{"formula": "Eu3GaO", "sg": "Pm-3m", "case": "+3% uniaxial strain along [111], other dimensions held", "xc": "SevenNet-0 (machine-learned potential)", "strain energy [meV per atom]": 5.951, "uniaxial stress (+ tensile, − compressive) [GPa]": 2.476}